Calculated properties

rigid-ion Morse (force field) run on BST 50/50 [P4/mmm], +0.5% uniaxial strain along [001] finished: strain energy = 0.136 meV/atom, σ_uniaxial (tensile > 0) = 0.716 GPa